Calculated properties

HfC2 [P6/mmm] by DFT-LDA → enthalpy of formation 0.72 eV atom⁻¹
ZnCoBa2O2Se2 [P3m1], on the lattice of Sr2CoZnO2Se2 by SevenNet-0 (machine-learned potential) → minimum optical phonon frequency ω_min at the Γ point (imaginary modes negative) 50.79 cm^-1
Ga2Zn2YSr [P-3m1] by DFT (PBEsol) → K0 57 GPa
VIr2Ga [Fm-3m] by DFT-LDA → atomic volume 13.5 Å3/atom
GaBa2Si3 [Pmm2] by r2SCAN+SOC → atomic volume 25.8 Å3/atom
NiNbHfSi3 [Amm2] by MACE-MPA-0 (machine-learned potential) → GH 68.58 GPa, Young's modulus (Voigt–Reuss–Hill average) 177.9 GPa, Poisson's ratio νH in the Hill approximation 0.297, longitudinal acoustic velocity (polycrystalline average) 5.641 km s⁻¹, transverse sound velocity vt of the polycrystalline aggregate 3.032 km s⁻¹, Debye characteristic temperature from elastic data 405.4 K
CrB-type yttrium monosilicide [Cmcm], -1.5% biaxial strain in the (100) plane by r2SCAN meta-GGA → electronic DOS in a window of about ±0.2 eV centered on the Fermi energy 0.465 states/eV per atom, Fermi-surface average of vF 4.834 10⁵ m/s, E(ε) − E(0) 6.010 meV per atom, average in-plane stress (tensile positive) -3.053 GPa
HgZn5Se2Te4 [P3m1] by Stillinger-Weber (force field) → C44 22.20 GPa, Poisson's ratio νH in the Hill approximation 0.325, longitudinal acoustic velocity (polycrystalline average) 3.863 km s⁻¹, transverse sound velocity vt of the polycrystalline aggregate 1.967 km s⁻¹, Debye characteristic temperature from elastic data 217.9 K
aluminum niobate (AlNbO4) [Cmmm], +3% uniaxial strain along [100] by MACE-MPA-0+D3(BJ) (machine-learned potential) → E(ε) − E(0) 13.75 meV per atom, longitudinal stress in uniaxial tension (+) or compression (−) 13.77 GPa
WSeTe [C2/m], -2% biaxial strain in the (100) plane by r2SCAN+D3(BJ) → minimum optical phonon frequency ω_min at the Γ point (imaginary modes negative) 104.3 cm^-1
Sn5Ge4Si [Imm2], at 2 GPa by DFT (PBEsol) (remark: without LO-TO splitting) → highest optical phonon frequency at Γ 339 cm^-1
LaMoN3 [Pmc21], -0.8% uniaxial strain along [010] by DFT-LDA → calculated VBM–CBM gap 0.67 eV
MnLa2O4 [I4/mmm] by PBEsol+SOC (remark: not the ground state) → net magnetic moment μ 0.59 μB/atom
TlOsCl6 [R-3m] by HSE06 hybrid DFT → maximum spin magnetic moment on a single atom 2.150 μ_B
SiGe [P3m1], at 6 GPa by Tersoff (force field) → atomic volume 20.0 Å3/atom
Mg2CdS2Se [Cmc21] by DFT (PBEsol) → electron band mass 0.21 m0